First-principles data

crystal; space group; functional; remark; result
trigonal Sc2InN3; P-3m1; PBEsol; -; "shear modulus (Hill average) 124.6 GPa; Young's modulus (Hill average) 310.1 GPa; elastic constant C11 400.5 GPa; elastic constant C12 112.5 GPa; elastic constant C13 102.3 GPa"
Ag3Pd3AuSb; Pmmm; PET-OMAD-S (machine-learned potential); -; "shear modulus (Hill average) 41.49 GPa; Young's modulus (Hill average) 113.5 GPa"
trigonal LaYO3 (lanthanum yttriate); P3m1; LDA; -; "shear modulus (Hill average) 44.29 GPa; Young's modulus (Hill average) 120.6 GPa; elastic constant C11 240.7 GPa; elastic constant C12 156.6 GPa; elastic constant C13 98.86 GPa"
tetragonal HfZrN2; P4/mmm; PET-OMat-S (machine-learned potential); -; "shear modulus (Hill average) 131.4 GPa; Young's modulus (Hill average) 334.8 GPa; elastic constant C11 412.1 GPa; elastic constant C12 209.2 GPa; elastic constant C13 118.9 GPa; elastic constant C33 504.1 GPa"
trigonal Te2MoO9; P-3m1; PET-OMat-S (machine-learned potential); -; "shear modulus (Hill average) 141.2 GPa; Young's modulus (Hill average) 333.0 GPa; elastic constant C11 382.8 GPa; elastic constant C12 53.48 GPa; elastic constant C13 107.8 GPa; elastic constant C33 262.9 GPa"
rhombohedral CuAlTi2O6; R3; MACE-MPA-0 (machine-learned potential); -; "shear modulus (Hill average) 74.99 GPa; Young's modulus (Hill average) 198.7 GPa; elastic constant C11 333.6 GPa; elastic constant C12 176.5 GPa; elastic constant C13 107.0 GPa; elastic constant C33 280.6 GPa"
tetragonal CoAlCu2; P4mm; EAM (force field); doubtful: it relaxed to a cell whose proportions differ from the given one's by over 8%; "shear modulus (Hill average) 31.36 GPa; Young's modulus (Hill average) 85.60 GPa; elastic constant C11 116.4 GPa; elastic constant C12 101.2 GPa; elastic constant C13 101.1 GPa; elastic constant C33 111.8 GPa"
rhombohedral Hg2SeTe; R3m; rev-vdW-DF2; -; "shear modulus (Hill average) 10.60 GPa; Young's modulus (Hill average) 29.16 GPa; elastic constant C11 57.52 GPa; elastic constant C12 31.70 GPa; elastic constant C13 27.86 GPa; elastic constant C33 63.00 GPa"